DFT results

TiTaSi [I4/mmm] | r2SCAN | mean density of states in a window of roughly ±0.4 eV centred on EF 0.554 states/eV per atom | ω_max(Γ) of the simulation cell 384.1 1/cm
PtAu [P63/mmc, #194] | r2SCAN | mean density of states in a window of roughly ±0.2 eV centred on EF 0.504 states/eV per atom | Fermi velocity averaged over the Fermi surface 7.306 10⁵ m/s | unscreened plasma energy averaged over polarisation directions 6.853 eV | Drude ħω_p (ab-plane component) 7.292 eV | Drude plasma frequency for light polarized along c 5.878 eV | mean ρ0 × λ over crystal directions 8.600 10⁻¹⁶ Ω m²
ScCo [Pm-3m, #221] | PET-OMat-S (machine-learned potential) (remark: without LO-TO splitting) | highest phonon wavenumber at q = 0 (without LO–TO splitting) 215 1/cm
CaCdZnO3 [P21/m] | PBEsol | ΔEf -1.81 eV atom⁻¹
InFBrI [R3m, #160] | rVV10 (remark: doubtful: the cell is unstable against strain in DFT) | single-crystal elastic constant C11 37.94 GPa | single-crystal elastic constant C12 79.25 GPa | single-crystal elastic constant C13 13.95 GPa | single-crystal elastic constant C33 34.36 GPa | single-crystal elastic constant C44 3.61 GPa
SrPbCu2O2S2 [P3m1, #156] | r2SCAN+rVV10 (remark: without LO-TO splitting) | highest phonon wavenumber at q = 0 (without LO–TO splitting) 510 1/cm
PdNiGa2 [P4/mmm, #123] | vdW-DF-cx (remark: doubtful: it includes the strain energy of another functional's geometry) | ΔEf -0.49 eV atom⁻¹
B2 rhodium aluminide, +1% axial strain in the [110] direction | PBEsol (remark: without LO-TO splitting) | highest phonon wavenumber at q = 0 (without LO–TO splitting) 295 1/cm